Computed values

Within SCAN, Li2SnF6 (#162) is found to have a ΔE_f of -3.01 eV/atom. Na2LaBiSe4 (#10) was studied in PET-OMat-S (machine-learned potential), where its ΔE_f equals -1.24 eV/atom. V3Ir5 (#38) was studied in DFT-r2SCAN, where its ΔE_f equals -0.54 eV/atom. AgAuCdGeTe4 (I-4) was studied in DFT-HSE06, where its ΔE_f equals -0.24 eV/atom. Within WC, Li6NO5I (F-43m) is found to have a ΔE_f of -1.60 eV/atom. Within r2SCAN+D4, Cs2Li4BiSb (Pmm2) is found to have a ΔE_f of -0.65 eV/atom. Within r2SCAN+rVV10, TePI (#156) is found to have a ΔE_f of -0.06 eV/atom. ordered InP0.2Sb0.8 (#82) was studied in r2SCAN+rVV10, where its ΔE_f equals -0.22 eV/atom.